Nb2NiBa3O9 (P-3m1, trigonal) by r2SCAN+U => root-mean-square displacement of Ba along one axis at 298 K 0.076 Å, root-mean-square displacement of Ni along one axis at 298 K 0.066 Å, root-mean-square displacement of Nb along one axis at 298 K 0.056 Å, root-mean-square displacement of O along one axis at 298 K 0.082 Å